Simulation summary

Task: estimate the GGA-PBEsol result for the magnesium zinc oxide MgZnO2 [Cmmm, orthorhombic] (remark: without LO-TO splitting).
Answer: highest-frequency Γ mode without LO–TO splitting 590 cm-1

Task: estimate the rVV10 result for Ti3S3Se2Te [R3, rhombohedral] (remark: without LO-TO splitting).
Answer: highest-frequency Γ mode without LO–TO splitting 338 cm-1

Q: What does GGA-PBEsol give for Cd2Be2S3Se [Pmm2] (remark: without LO-TO splitting)?
A: The highest-frequency Γ mode without LO–TO splitting is 556 cm-1.

Q: What does GGA-PBEsol give for Hg4ZnSe2Te3 [R3m, rhombohedral] (remark: without LO-TO splitting)?
A: The highest-frequency Γ mode without LO–TO splitting is 175 cm-1.

Q: What does PET-MAD-S 1.6 (machine-learned potential) give for beta-WB (uniaxial strain ε = +1% along [001]) (remark: without LO-TO splitting)?
A: The highest-frequency Γ mode without LO–TO splitting is 632 cm-1.

Q: What does BLYP give for BaTa2S6 [P-31m] (remark: without LO-TO splitting)?
A: The highest-frequency Γ mode without LO–TO splitting is 374 cm-1.

Q: What does GFN1-xTB (tight binding) give for SnSi5C6 [P-4m2] (remark: without LO-TO splitting)?
A: The highest-frequency Γ mode without LO–TO splitting is 793 cm-1.

Task: estimate the GGA-PBEsol result for the indium gallium aluminum antimonide In3GaAl3Sb7 [R3m, rhombohedral] (remark: without LO-TO splitting).
Answer: highest-frequency Γ mode without LO–TO splitting 315 cm-1

Task: estimate the EAM (force field) result for intermetallic Co2PtNi [I4/mmm, tetragonal] (-3% equibiaxial strain in (100)) (remark: without LO-TO splitting).
Answer: highest-frequency Γ mode without LO–TO splitting 296 cm-1

Q: What does EAM (force field) give for intermetallic Zr2CuAl2 [P4/mbm, tetragonal] (remark: without LO-TO splitting)?
A: The highest-frequency Γ mode without LO–TO splitting is 322 cm-1.

Q: What does r²SCAN give for VPt3 [Pm-3m] (+1% uniaxial strain along [111]) (remark: without LO-TO splitting)?
A: The highest-frequency Γ mode without LO–TO splitting is 187 cm-1.

Task: estimate the GGA-PBEsol result for Cs2InGaH4 [Amm2] (remark: without LO-TO splitting).
Answer: highest-frequency Γ mode without LO–TO splitting 1560 cm-1

Q: What does PBEsol+SOC give for MoSi2-type Au2Al ((001)-plane biaxial strain: +1%, cell clamped out of plane) (remark: without LO-TO splitting)?
A: The highest-frequency Γ mode without LO–TO splitting is 187 cm-1.

Task: estimate the GGA-PBEsol result for Rb2SnTeO6 [R3, rhombohedral] (remark: without LO-TO splitting).
Answer: highest-frequency Γ mode without LO–TO splitting 643 cm-1

Q: What does r2SCAN+D4 give for Li5NBr2 [Immm, orthorhombic] (remark: without LO-TO splitting)?
A: The highest-frequency Γ mode without LO–TO splitting is 663 cm-1.

Q: What does GGA-PBEsol give for CaNiCN [P4/nmm, tetragonal] (remark: without LO-TO splitting)?
A: The highest-frequency Γ mode without LO–TO splitting is 1350 cm-1.

Task: estimate the PET-OMAD-S+D3(BJ) (machine-learned potential) result for Al4NPAs2 [I-4] (remark: without LO-TO splitting).
Answer: highest-frequency Γ mode without LO–TO splitting 597 cm-1

Q: What does PET-OMat-S (machine-learned potential) give for intermetallic TiV2 [Cmmm, orthorhombic] (remark: without LO-TO splitting)?
A: The highest-frequency Γ mode without LO–TO splitting is 258 cm-1.

Q: What does HSE06 give for MgScNO [Pmma, orthorhombic] (remark: without LO-TO splitting)?
A: The highest-frequency Γ mode without LO–TO splitting is 596 cm-1.

Task: estimate the rVV10 result for WMo3S6Te2 [P3m1, trigonal] (+1.2% equibiaxial strain in (0001)) (remark: without LO-TO splitting).
Answer: highest-frequency Γ mode without LO–TO splitting 423 cm-1

Task: estimate the GGA-PBEsol result for Al3B2As5 [Imm2, orthorhombic] (remark: without LO-TO splitting).
Answer: highest-frequency Γ mode without LO–TO splitting 595 cm-1

Q: What does HSE06 give for Ti2Ge5C7 [R3m, rhombohedral] (remark: without LO-TO splitting)?
A: The highest-frequency Γ mode without LO–TO splitting is 797 cm-1.

Q: What does HSE06 give for TiRhPtAu [Pmmm] (remark: without LO-TO splitting)?
A: The highest-frequency Γ mode without LO–TO splitting is 213 cm-1.

Task: estimate the HSE06 result for ottemannite (Sn2S3) (remark: without LO-TO splitting).
Answer: highest-frequency Γ mode without LO–TO splitting 325 cm-1